DFT results

According to DFT-PBEsol, Ta3Ru2Al (P4/mmm) has an a-axis length of 2.970 angstrom, a lattice constant c of 10.88 angstrom, a theoretical density of 13.36 g/cm^3 and a mean distance to the closest neighbouring atom of 2.734 angstrom.
At the PET-OMAD-S (machine-learned potential) level, AgCd (Pm-3m) (+1.2% uniaxial strain along [111]) shows a ΔE vs. the undeformed cell of 1.022 meV/atom and a σ (uniaxial, tension positive) of 1.470 GPa.